## (101̄4) facet of MgCl₂, ligand transfer Cl* + Hhfac → hfac* + HCl, which hands hfac to a top Mg atom (originally bonded to 5 Cl), surface area of 1.56 nm² per cell
r2SCAN+rVV10 results
remark: the saddle may be that of another motion
oxygen-magnesium distance in the transition-state geometry, for the bond that forms: 2.01 angstrom
hydrogen-chlorine distance in the transition-state geometry, for the bond that forms: 1.29 angstrom
r(H-O) at the TS, bond broken: 3.05 angstrom
r‡(Cl-Mg), shorter of two cleaved bonds: 2.64 angstrom
Cl-Mg distance at the transition state, a bond that the reaction breaks, longer of two: 3.67 angstrom
lower bound for the TS imaginary mode (magnitude): 123 1/cm